BO_ads on ruthenium (0001); rev-vdW-DF2; nearest-neighbour B_ads–Ru_surf distance: 2.04 angstrom; nearest-neighbour O_ads–Ru_surf distance: 2.31 angstrom; B–O bond length in the adsorbate: 1.27 angstrom